Calculated properties

hcp Co (space group P6_3/mmc, hexagonal)
functional: LDA
lowest q = 0 optical phonon frequency ν_opt (minus sign if imaginary): 184.2 cm-1

ordered InP0.5As0.5 (space group P-4m2, tetragonal), (001)-plane biaxial strain: -1.2%
functional: PET-MAD-S 1.6+D3(BJ) (machine-learned potential)
lowest q = 0 optical phonon frequency ν_opt (minus sign if imaginary): 58.01 cm-1

CdAl2SnO6 (space group P-6m2)
functional: MACE-MPA-0 (machine-learned potential)
lowest q = 0 optical phonon frequency ν_opt (minus sign if imaginary): -271.9 cm-1

S (space group P3121)
functional: PBE
lowest q = 0 optical phonon frequency ν_opt (minus sign if imaginary): 57.18 cm-1

TaW2Ti (space group Pmmm, orthorhombic)
functional: PBEsol
lowest q = 0 optical phonon frequency ν_opt (minus sign if imaginary): 127.4 cm-1

Bi2MnFeO6 (space group R3, rhombohedral)
functional: MACE-MPA-0 (machine-learned potential)
lowest q = 0 optical phonon frequency ν_opt (minus sign if imaginary): -182.0 cm-1

InS, ultrathin sheet, uniaxially strained in-plane by +1.5%, normal to a shortest lattice vector
functional: rev-vdW-DF2
lowest q = 0 optical phonon frequency ν_opt (minus sign if imaginary): 45.83 cm-1

Pt2ZnAg (space group P4/mmm, tetragonal), (001)-plane biaxial strain: -3%
functional: PBEsol
lowest q = 0 optical phonon frequency ν_opt (minus sign if imaginary): 98.42 cm-1

α-GeTe, (0001)-plane biaxial strain: +3%
functional: r2SCAN+rVV10
lowest q = 0 optical phonon frequency ν_opt (minus sign if imaginary): 55.41 cm-1

ordered In0.75Ga0.25Te0.5Se0.5 (space group P3m1, trigonal), uniaxial [1-100] strain of -3%
functional: r2SCAN+rVV10
lowest q = 0 optical phonon frequency ν_opt (minus sign if imaginary): 14.96 cm-1

InCu3O2 (space group Cmce, orthorhombic)
functional: SevenNet-0 (machine-learned potential)
lowest q = 0 optical phonon frequency ν_opt (minus sign if imaginary): -44.65 cm-1

Fe3Al (space group Fm-3m, cubic), pressure: 2.5 GPa
functional: PET-OMat-S (machine-learned potential)
lowest q = 0 optical phonon frequency ν_opt (minus sign if imaginary): 210.3 cm-1

δ-HfN, uniaxial [001] strain of -1%
functional: SevenNet-0 (machine-learned potential)
lowest q = 0 optical phonon frequency ν_opt (minus sign if imaginary): 340.1 cm-1

HfGeN2 (space group P4/mmm)
functional: PET-OMAD-S (machine-learned potential)
lowest q = 0 optical phonon frequency ν_opt (minus sign if imaginary): -121.4 cm-1

ordered AgGaTe0.5Se1.5 (space group Fmm2, orthorhombic)
functional: PBEsol
lowest q = 0 optical phonon frequency ν_opt (minus sign if imaginary): 32.82 cm-1

ordered InP0.25Sb0.75 (space group Pmm2, orthorhombic)
functional: LDA
lowest q = 0 optical phonon frequency ν_opt (minus sign if imaginary): 36.97 cm-1

Si2CGe (space group P-4m2, tetragonal), (001)-plane biaxial strain: -1%
functional: PBE
lowest q = 0 optical phonon frequency ν_opt (minus sign if imaginary): 142.9 cm-1

Sr2Ni2O5 (space group P4/mmm)
functional: SevenNet-l3i5 (machine-learned potential)
lowest q = 0 optical phonon frequency ν_opt (minus sign if imaginary): 93.36 cm-1

ordered In0.5Ga0.5P0.5As0.5 (space group Pmm2, orthorhombic), uniaxial [010] strain of +1.2%
functional: SevenNet-l3i5+D3(BJ) (machine-learned potential)
lowest q = 0 optical phonon frequency ν_opt (minus sign if imaginary): 77.81 cm-1

GeSi2 (space group P-3m1, trigonal), (0001)-plane biaxial strain: +2.4%
functional: PBEsol
lowest q = 0 optical phonon frequency ν_opt (minus sign if imaginary): 70.45 cm-1

NaZrS2 (space group R3m)
functional: PET-OMat-S (machine-learned potential)
lowest q = 0 optical phonon frequency ν_opt (minus sign if imaginary): 124.3 cm-1

ordered Sn0.5Si0.5O2 (space group F-43m, cubic)
functional: SevenNet-0 (machine-learned potential)
lowest q = 0 optical phonon frequency ν_opt (minus sign if imaginary): -115.2 cm-1

GeSi2O6 (space group C2)
functional: PBE
lowest q = 0 optical phonon frequency ν_opt (minus sign if imaginary): 113.9 cm-1
average electronic part of the relative permittivity: 2.617
direction-averaged n(0): 1.618

SiO2 (space group I4_1/amd, tetragonal), uniaxial [100] strain of -2.4%
functional: PBE
lowest q = 0 optical phonon frequency ν_opt (minus sign if imaginary): 328.9 cm-1